Computed values

* hydroxylated (101) surface of α-cristobalite SiO2, 4.9 OH nm⁻², all single silanols, reaction O-SiMe2(NMe2)* → O-SiHMe2* + MeN=CH2 (β-hydride elimination; following O-H* + SiMe2(NMe2)2 → O-SiMe2(NMe2)* + HNMe2; the grafted Si is bonded to one O of the surface), surface cell area 1.63 nm²: transition-state theory on ωB97M-V//r2SCAN+rVV10 with a CCSD(T) cluster correction (remark: not checked against measurements) log10 of k in 1/s for the activated step at a temperature of 100 °C -35.0, log10 of k in 1/s for the activated step at a temperature of 200 °C -24.7, log10 of k in 1/s for the activated step at a temperature of 300 °C -18.0, log10 of k in 1/s for the activated step at a temperature of 400 °C -13.2
* beta-Si3N4 [P6_3/m, hexagonal], O_i–Ge_Si center, charge -1, spin 1/2, about C1 symmetry, nucleus: N with 2 Si at 1.71 to 1.78 Å and 1 Ge at 1.82 Å, 2.17 Å from the atom with the most spin: r2SCAN on HSE06 geometries (remark: this charge is never the stable one) atomic spin population (Voronoi partitioning) 0.217 electrons
* gaseous OsO2F, name: fluorodioxoosmium: ωB97X-D3(BJ) harm. freq. (mode 1/6, ascending) 180 cm^-1, harm. freq. (mode 2/6, ascending) 194 cm^-1, harm. freq. (mode 3/6, ascending) 312 cm^-1, harm. freq. (mode 4/6, ascending) 701 cm^-1, harm. freq. (mode 5/6, ascending) 1004 cm^-1, harm. freq. (mode 6/6, ascending) 1115 cm^-1
* In-Ga-Zn oxide (amorphous, 5:1:6 metal atomic ratio), Zn atom (neighbours O at 1.98, 2.00, 2.02 and 2.07 Å; nearest metal Zn at 2.71 Å; 1.96 Å from the defect) at an O vacancy (charge +1; the missing O was bonded to 1 In, 1 Ga and 2 Zn; nearest metals Ga at 1.9 Å, In at 2.0 Å, Zn at 2.0 Å, Zn at 2.8 Å and Zn at 2.9 Å): HSE06 on r2SCAN geometries (remark: not checked against measurements; a learned potential made the glass; it may ionize in a larger cell; the isotropic part lacks core polarization; this form is never the stable one in HSE06) isotropic value of the ⁶⁷Zn hyperfine A tensor 35.3 MHz, zinc-67 principal hyperfine parameter A of smallest magnitude 31.5 MHz, ⁶⁷Zn hyperfine coupling Ayy (intermediate-magnitude principal value) 32.7 MHz, largest-magnitude ⁶⁷Zn A-tensor principal component 41.6 MHz
* non-crystalline HfO2 carrying 6.7 OH per nm² of surface, C atom (bonded to 3 H and C; one of 4 alike) of intact adsorbed Si(OEt)4, adsorption density 0.84 nm⁻²: PBEsol ΔSCF on r2SCAN+rVV10 geometries (remark: not checked against measurements; one small patch, and a learned potential made the glass; a bond of the surface opens) core-level C 1s binding-energy shift (relative to C bonded to 3 H and C in gaseous Si(OEt)4) -0.81 eV
* In-Ga-Zn oxide (amorphous, 10:1:1 metal atomic ratio), O atom (bonded to 4 In; 3.87 Å from the defect) at an O vacancy holding two H (charge +2; as one H on metal and a hydroxyl; the missing O was bonded to 3 In and 1 Zn; nearest metals In at 1.9 Å, In at 2.3 Å, Zn at 2.6 Å, In at 2.8 Å and In at 3.4 Å): r2SCAN meta-GGA (remark: such values missed their lab check; a learned potential made the glass) ¹⁷O QCC (C_Q) 2.01 MHz, electric-field-gradient (EFG) asymmetry η 0.33
* gas-phase ion-pair formation e⁻ + InHEt → InEt⁺ + H⁻ + e⁻: ωB97M-V//ωB97X-D3(BJ) (remark: not checked against measurements) 0 K thermochemical threshold energy 7.67 eV
* dissociative electron attachment to gas-phase SiH2(OH2) giving SiH(OH2)⁻ (a weakly bound complex of fragments) + H: ωB97M-V//ωB97X-D3(BJ) (remark: not checked against measurements) 0 K thermochemical threshold energy 2.37 eV
* single Pt adatom on Pt(111) under 3% biaxial compressive strain: DFT (PBEsol) (remark: the same calculation in r2SCAN+rVV10 missed its lab check on metal adatoms) adatom adsorption energy, E_ads = E(slab+atom) − E(slab) − E(atom) -4.797 eV
* gas-phase reaction RhCl(CO)2 + H2 → RhH(CO)2 + HCl: PBE0-D3(BJ) magnitude of the imaginary vibrational frequency at the first-order saddle point 448 cm^-1, H-H distance of the breaking bond at the TS 1.916 Å, breaking Rh-Cl bond length in the transition state 2.477 Å, dTS(Cl-H), forming bond 1.302 Å, dTS(Rh-H), forming bond 1.631 Å
* the aqueous cleavage of the Ge-N bond of Ge(OH)3-NHGe(OH)3 (a cluster model of the oxidised surface of a nitride of Ge) by HF, 3 further explicit waters, etchant at 1 mol/L, associative path: LC-ωPBE-D3(BJ)/SMD//B3LYP-D4 (remark: this method missed its lab check) G(reactant complex) − G(separated reactants) at 25 °C 19.6 kJ mol⁻¹, ΔG at 25 °C from the separated reactants to the first transition state (Ge–F bond formation with hydrogen transfer) 29.6 kJ mol⁻¹, free-energy difference at 25 °C (first intermediate, an adduct, minus separated reactants) 21.3 kJ mol⁻¹, ΔG of TS2 vs. separated reactants (H transfer, 25 °C) 25.9 kJ mol⁻¹, ΔG(separated reactants → adduct Int2) at 25 °C -14.6 kJ mol⁻¹, free energy of the third transition state (Ge-N bond breaking) with respect to the isolated reactants at 25 °C 8.9 kJ mol⁻¹
* an O vacancy with added 2 H near the interface of amorphous Al2O3 on amorphous InGaZnO4, 1.6 Å into the amorphous InGaZnO4 from interface 2: HISS (remark: one site in one model; not checked against measurements) energy required to remove 2 H as free atoms, with EF at the CBM of amorphous InGaZnO4 4.61 eV
* α-Al2O3 [R-3c, rhombohedral], Ir_Al, total magnetization (μB): 0 for q = 0, 1 for q = -1: DD-r2SCAN (remark: from an extrapolated curve; such barriers missed their lab check, and real ones can be far lower) classical thermal barrier for electron capture from the 1D configuration-coordinate model, starting charge state 0 0.12 eV
* InGaZnO4 (amorphous), Ga atom (bonded to 4 O; 2.85 Å from the defect) at an O vacancy holding one H (charge +1; as H on metal; the missing O was bonded to 2 Ga and 1 Zn; nearest metals Ga at 1.8 Å, Zn at 2.0 Å, Ga at 2.8 Å, Zn at 3.2 Å and In at 3.3 Å): LAK on r2SCAN geometries (remark: such values missed their lab check; a learned potential made the glass) ⁷¹Ga QCC (C_Q) -23.8 MHz
* F at the asymmetric 60° grain boundary (-9 3 4)/(-5 -1 20) in C11b MoSi2, lowest-energy decoration found, 3.32 solute atoms per nm²: r2SCAN meta-GGA (remark: the solute changed the boundary's structure; a lower structure may exist) minimum F–Si separation 1.63 Å, average Bader charge of the F solute atoms -0.90 e, mean atomic volume of the F solutes from Voronoi tessellation 12.7 Å3
* wurtzite AlN [P6_3mc, hexagonal], Ge_N, total magnetization (μB): 1 for q = +4, 2 for q = +3: HISS (remark: one charge is never the lowest (negative U); an unsure charge correction; such barriers missed their lab check, and real ones can be far lower) Marcus-theory energy barrier to electron capture, initial charge +4 2.39 eV, nonradiative hole capture barrier in the Marcus approximation, charge state +3 before capture 0.03 eV
* amorphous In-Zn oxide (In:Zn = 1:1), In atom (bonded to 5 O at 2.03 to 2.28 Å), defect-free, quenched sample 1: r2SCAN meta-GGA (remark: such values missed their lab check, which had only other elements; a learned potential made the glass; the sign means little, as η is near 1) indium-115 quadrupolar coupling C_Q -248 MHz, electric-field-gradient (EFG) asymmetry η 0.98
* zinc-blende GaAs [F-43m, cubic], Ge_As: r2SCAN with HSE06 band edges (remark: this method missed its lab check) upper limit of the stable charge-state range 0.00 e, minimum stable charge q_min -1 e
* Si3H8* → SiH3SiH2SiH2* + H* on the Sc/Si-terminated ScSi(010) surface (lattice constants c < a < b): RPBE//rev-vdW-DF2 (remark: it probably has a faster way to split) transition-state energy relative to the adsorbed reactant 0.09 eV, transition-state level on the energy profile, with the gas-phase reactant as zero -0.86 eV
* AlNi [Pm-3m, cubic], bound Cl–vacancy pair, with the vacancy on the Ni site,, chlorine with 8 Al and 6 Ni in its coordination shell: r2SCAN meta-GGA lowest of the three local vibrational mode energies of Cl (host atoms fixed) 14 meV, energy quantum of the second-highest of the three localised chlorine vibrations with the host held fixed 14 meV, vibrational quantum hν of Cl in a rigid host (stiffest of three modes) 14 meV
* oxygen vacancy in amorphous mixed Ga–Zn oxide, metal ratio Ga:Zn = 5:1, realization no. 8 of the 174-atom cell: HSE06 (relaxed in HSE06) + transition-state theory with r2SCAN prefactors (remark: a learned potential made the glass; not checked against measurements) activation energy of the defect diffusion coefficient, charge +2, 100–400 °C 1.87 eV, lg(D0 / cm² s⁻¹), charge state +2, Arrhenius fit over 100–400 °C -1.3
* non-crystalline In-Zn oxide of metal composition In:Zn = 2:1, O atom (bonded to 4 In at 2.13 to 2.27 Å), non-defective cell, melt-quench realization 1: LAK on r2SCAN geometries (remark: such values missed their lab check; a learned potential made the glass; the sign means little, as η is near 1) ¹⁷O QCC (C_Q) -3.31 MHz
* CH3NH2* → CH2NH2* + H* on the Si-terminated tetragonal WSi2(112) surface: harmonic transition-state theory on RPBE//rev-vdW-DF2 log10(kf/s⁻¹) at 200 °C -2.8, log10(kf/s⁻¹) at 300 °C 0.0, log10(kf/s⁻¹) at 400 °C 2.0, log10 of the reverse reaction rate per site in s⁻¹ at unit coverages and 300 °C 0.1, log₁₀ of the surface reaction probability per collision from the gas phase at 300 °C -10.9
* •Si≡Si2O dangling-bond center close to the interface in HfO2/nitrided SiO2/Si(001), 0.4 Å into the Si from interface 4, the lower (001) face of Si against SiO2, total charge 0, reaction: Si• + H2 → Si-H + H: r2SCAN meta-GGA (remark: one path at one site in one model; the released atom ends up bonded, not free; more than one step, with one saddle converged; only H's modes are counted; the same calculation in HSE06 missed its lab check) zero-point energy correction to the forward activation energy, with hydrogen -0.106 eV, ZPE correction to the forward barrier (D) -0.075 eV, zero-point shift of the backward barrier, protium -0.208 eV, ΔE_ZPE,rev (D) -0.147 eV, ZPE(final state) − ZPE(initial state), H isotope 0.102 eV, zero-point energy correction to the reaction energy, with deuterium 0.072 eV
* gaseous ZnHF⁺, doublet, cation of: fluorohydridozinc: ωB97X-D3(BJ) harm. freq. (mode 1/4, ascending) 100 cm^-1, harm. freq. (mode 2/4, ascending) 118 cm^-1, harm. freq. (mode 3/4, ascending) 718 cm^-1, harm. freq. (mode 4/4, ascending) 823 cm^-1
* clean (110) facet of W, isopropanol adsorbed, 1.13 nm² surface unit cell: transition-state theory on r2SCAN+rVV10 Arrhenius Ea for molecular desorption at 250 °C 1.12 eV, log10 A (s⁻¹), molecular desorption, 250 °C 16.3, log10 of the molecular desorption rate constant in s⁻¹ at 150 °C 3.0, log10 of the molecular desorption rate constant in s⁻¹ at 250 °C 5.5, log10 of the molecular desorption rate constant in s⁻¹ at 350 °C 7.2, log10 of the molecular desorption rate constant in s⁻¹ at 450 °C 8.5
* reactant complex of the gas-phase reaction Si(CH3)3(NHSi(CH3)3) + SiF(OH)(OSiH3)2 → Si(CH3)3(OSiF(OSiH3)2) + Si(CH3)3(NH2), singlet; second reactant: a molecular model of a silanol beside a fluoride; surface modeled: silica: PW6B95-D3(BJ)//ωB97X-D3(BJ) (remark: not checked against measurements) enthalpy relative to the separated reactants at 298 K -42.5 kJ mol⁻¹
* copper–rhenium neutral-atom pair in isolation, lowest-energy state found, with respect to the isolated atoms: scalar-relativistic LDA (remark: not checked against measurements; lacks spin-orbit coupling, which matters here) V(r = 1 Å) 146.6 eV, V(r = 1.1 Å) 88.91 eV, V(r = 1.2 Å) 54.26 eV, V(r = 1.3 Å) 33.31 eV, V(r = 1.4 Å) 20.22 eV, V(r = 1.5 Å) 12.01 eV
* clean (111) facet of Cu, reaction Hf(NMe2)4 → C8H23HfN4* + H* (by C-H scission; Hf(NMe2)4 = tetrakis(dimethylamido)hafnium) at a full inhibitor layer of methanesulfonic acid (bound by MeSO3H → CH3SO3* + ½ H2; 5.4 per nm²), 1.48 nm² surface unit cell: r2SCAN+rVV10 (remark: not checked against measurements; includes a rearrangement of the surface; the inhibitors move aside, over an unknown barrier; the reference layer relaxed to a lower form) ΔE, separated reactants → adsorbed products -1.33 eV
* GaCl3 adsorbed on hydroxylated wurtzite ZnO(0001), with 5.6 bridging OH per nm², coverage 0.92 per nm², intact: ωB97M-V//r2SCAN+rVV10 (remark: not checked against measurements; partly dissociated, with a bond stretched by over 18%; the slab has an unscreened polarization field; counts from the monomer, though the vapour can be largely dimers; at best metastable, as a reacted form is lower in r2SCAN+rVV10; a bond of the surface opens) adsorption energy, negative when adsorption is favourable -3.16 eV
* In-Ga-Zn oxide (amorphous, 3:2:1 metal atomic ratio), O atom (bonded to 3 In; to 4 In without the defect; 3.95 Å from the defect) at an O vacancy (charge 0; the missing O was bonded to 2 In and 2 Ga; nearest metals In at 1.9 Å, Ga at 2.2 Å, In at 2.3 Å, Ga at 2.4 Å and In at 2.9 Å): LAK on r2SCAN geometries (remark: such values missed their lab check; a learned potential made the glass) ¹⁷O QCC (C_Q) 3.15 MHz
* lone Au adatom at a B-type step edge on the Au(111) surface: transition-state theory on PBEsol with r2SCAN+rVV10's prefactor (remark: the same calculation in r2SCAN+rVV10 missed its lab check on barriers) hop frequency per pathway on the terrace at 25 °C 1.3e+10 s⁻¹, hop frequency per pathway on the terrace at 100 °C 3.3e+10 s⁻¹